Computed values

gaseous SiMe3(NC4H8), name: trimethyl(pyrrolidino)silane | G0W0@ωB97X-D3(BJ)//ωB97X-D3(BJ) (remark: not checked against measurements) | ionization energy of occupied level 16, counted from the highest, degenerate levels grouped: 21.9 eV | ionization energy of occupied level 17, counted from the highest, degenerate levels grouped: 22.7 eV | ionization energy of occupied level 18, counted from the highest, degenerate levels grouped: 23.1 eV | ionization energy of occupied level 19, counted from the highest, degenerate levels grouped: 23.9 eV | ionization energy of occupied level 20, counted from the highest, degenerate levels grouped: 27.9 eV